DFT results

We ran r2SCAN on Pd2Hf in I4/mmm, #139 and found that its modulus of elasticity in shear is 43 GPa and its modulus of elasticity in tension is 120 GPa.
We ran PBEsol on Ca3Y2Hf7Al2Te5 in I4/mmm and found that its modulus of elasticity in shear is 37 GPa and its modulus of elasticity in tension is 94 GPa.
When TiFe2Ba3O8 in P4/mmm, #123 is calculated with r2SCAN+U, the modulus of elasticity in shear is 79 GPa and the modulus of elasticity in tension is 199 GPa.
When SnPt8 in P-31m, #162 is calculated with r2SCAN, the modulus of elasticity in shear is 49.9 GPa and the modulus of elasticity in tension is 141 GPa.
We ran r2SCAN+rVV10 on Be4ZnSe5 in P21, #4 and found that its modulus of elasticity in shear is 50 GPa and its modulus of elasticity in tension is 123 GPa.
We ran r2SCAN+rVV10 on Hg3Te2Se in Imm2, #44 and found that its modulus of elasticity in shear is 13 GPa and its modulus of elasticity in tension is 36 GPa.
We ran r2SCAN on GaNi15CoLu4Ca6Si3 in P-1, #2 and found that its modulus of elasticity in shear is 50 GPa and its modulus of elasticity in tension is 130 GPa.
We ran PBEsol on PdRhLaP in Cmcm, #63 and found that its modulus of elasticity in shear is 53 GPa and its modulus of elasticity in tension is 141 GPa.